- bare TiN(100), inhibitor layer of butanoic acid (bound by nPrCOOH → C4H7O2* + ½ H2), 1.78 nm² cell: RPBE//r2SCAN+rVV10 (remark: r2SCAN+rVV10 missed its lab check on layers' densities and losses; its electronic state is in doubt) saturation uptake per unit area, until sites run out or further molecules gain over 1.6 eV less than the first 5.0 molecules per nm²
- (0001) surface of β-Si3N4 with 6.0 OH and 6.0 NH groups per square nanometre, inhibitor layer of trimethoxy(propyl)silane (bound by Si(nPr)(OMe)3 + H* → SiC5H13O2* + CH4O), slab cell with a surface area of 1.50 nm²: r2SCAN+rVV10 (remark: this method missed its lab check on layers' densities and losses; the slab has a lower form; this layer may not form) saturation uptake per unit area, until sites run out or further molecules gain over 0.5 eV less than the first 2.0 molecules per nm²
- clean Mo(110), inhibitor layer of benzotriazole (bound by benzotriazole → C6H5N3*), slab cell with a surface area of 1.54 nm²: RPBE//r2SCAN+rVV10 (remark: r2SCAN+rVV10 missed its lab check on layers' densities and losses; sensitive to the site) saturation uptake per unit area, until sites run out or further molecules gain over 2.2 eV less than the first 2.0 molecules per nm²
- a-SiO2 (4.1 OH/nm²), inhibitor layer of (dimethylamino)dimethyl(3,3,3-trifluoropropyl)silane (bound by SiMe2(C2H4CF3)(NMe2) + H* → SiC5H10F3* + C2H7N), slab cell with a surface area of 1.45 nm²: r2SCAN+rVV10 (remark: this method missed its lab check on layers' densities and losses; one patch of a glass that a learned potential made; the slab has a lower form) saturation uptake per unit area, until sites run out or further molecules gain over 0.5 eV less than the first 2.1 molecules per nm²
- a-HfO2 (6.7 OH/nm²), inhibitor layer of butanoic acid (bound by nPrCOOH + OH* → C4H7O2* + H2O), slab cell with a surface area of 1.19 nm²: r2SCAN+rVV10 (remark: this method missed its lab check on layers' densities and losses; one patch of a glass that a learned potential made) saturation uptake per unit area, until sites run out or further molecules gain over 1.0 eV less than the first 5.0 molecules per nm²
- clean W(110), inhibitor layer of butylphosphonic acid (bound by BuPO3H2 → PC4H10O3* + ½ H2), slab cell with a surface area of 1.48 nm²: optB88-vdW//r2SCAN+rVV10 (remark: r2SCAN+rVV10 missed its lab check on layers' densities and losses; its electronic state is in doubt) saturation uptake per unit area, until sites run out or further molecules gain over 2.0 eV less than the first 5.4 molecules per nm²
- clean Ru(0001), inhibitor layer of pinacolborane (bound by HBpin → BC6H12O2* + ½ H2), slab cell with a surface area of 1.57 nm²: rev-vdW-DF2//r2SCAN+rVV10 (remark: r2SCAN+rVV10 missed its lab check on layers' densities and losses) saturation uptake per unit area, until sites run out or further molecules gain over 1.6 eV less than the first 2.5 molecules per nm²
- clean Cu(111), inhibitor layer of pyrrole (bound by pyrrole → C4H4N* + ½ H2), slab cell with a surface area of 1.48 nm²: rev-vdW-DF2//r2SCAN+rVV10 (remark: r2SCAN+rVV10 missed its lab check on layers' densities and losses; the full layer is unfavourable at 200 °C and 100 Pa) saturation uptake per unit area, until sites run out or further molecules gain over 0.5 eV less than the first 4.0 molecules per nm²